Calculated properties

monoclinic zinc tungstate by HSE06 -> calculated least direct gap 4.44 eV
orthorhombic BaThTe4 (space group #63) by r²SCAN+rVV10 -> density 6.58 g/cm³, energy above competing phases 45 meV/atom, cohesive energy 4.53 eV/atom, states at Fermi level 0.12 per eV per atom
Ca2Ti3O8 (space group Cmm2) by r²SCAN (remark: without LO-TO splitting) -> highest zone-center phonon 866 cm-1
Ag3TaTe4 (space group P-43m) by derived from a calculation of effective masses (r²SCAN on HSE06's structure, without spin-orbit coupling) -> complexity factor of the electrons 3.0